Simulation summary

Cr₄GaNaS₈ (No. 216) / DFT-r2SCAN / density: 3.50 g/cm^3 / signed distance to the hull of all other phases (positive above): 25 meV/atom / E_coh: 4.01 eV/atom
AuSe₂ (No. 164) / optB86b-vdW / density: 9.40 g/cm^3 / signed distance to the hull of all other phases (positive above): 34 meV/atom / N(E_F): 0.49 per eV per atom
CuSiW (No. 13) / DFT-r2SCAN / density: 11.47 g/cm^3 / signed distance to the hull of all other phases (positive above): 61 meV/atom / E_coh: 5.61 eV/atom / N(E_F): 0.30 per eV per atom
NbWCo2 (R3m) / DFT-r2SCAN / density: 12.01 g/cm^3 / signed distance to the hull of all other phases (positive above): 63 meV/atom / E_coh: 5.97 eV/atom / N(E_F): 0.83 per eV per atom
GdLa₄O₇ (No. 166) / DFT-r2SCAN / density: 6.98 g/cm^3 / signed distance to the hull of all other phases (positive above): 97 meV/atom / E_coh: 6.79 eV/atom
NbVSe2 (P63/mmc) / r2SCAN+rVV10 / density: 7.14 g/cm^3 / signed distance to the hull of all other phases (positive above): 188 meV/atom / E_coh: 5.08 eV/atom / N(E_F): 0.53 per eV per atom
As₂InRu (No. 6) / r2SCAN+rVV10 / density: 7.97 g/cm^3 / signed distance to the hull of all other phases (positive above): 139 meV/atom / E_coh: 4.12 eV/atom / N(E_F): 0.22 per eV per atom
AlCu₅O₃S (No. 2) / r2SCAN+rVV10 / density: 5.80 g/cm^3 / signed distance to the hull of all other phases (positive above): 84 meV/atom / E_coh: 4.70 eV/atom